Computed values

BaSnO2 (space group P4/nmm), at the lattice parameters of PbSnO2; HSE06@PBE; computed smallest valence-to-conduction band gap at the same k-point: 2.090 eV